bare, unpassivated (001) surface of the C54 polymorph of TiSi<sub>2</sub>, O atom (bonded to Mo, and to Si and Ti of the surface) of intact adsorbed MoO2Cl2, adsorbate coverage of 0.64 per nm² by r2SCAN ΔSCF on r2SCAN+rVV10 geometries (remark: not checked against measurements; the thin slab distorts; the surface is metastable, as it has a lower form; partly dissociated, with a bond stretched by over 18%; at best metastable, as a reacted form is lower) -> O 1s binding energy shift relative to O bonded to Mo in gas-phase MoO<sub>2</sub>Cl<sub>2</sub> (work function of the adsorbate-free surface added) -4.60 eV, O 1s initial-state shift vs. Mo-bound O in MoO<sub>2</sub>Cl<sub>2</sub>(g), adsorbate-free surface work function added -1.97 eV, final-state contribution to the O 1s core-level shift relative to O bonded to Mo in gas-phase MoO<sub>2</sub>Cl<sub>2</sub>, with the work function of the adsorbate-free surface added -2.63 eV